With DFT (PBEsol), we obtain for Ga₂Mn₂Y (space group I4/mmm, no. 139) (remark: not the ground state) an atomic volume of 16.6 Å3/atom.

With hybrid DFT (HSE06), we obtain for Nb3VW2 (space group P3m1) an atomic volume of 16.3 Å3/atom.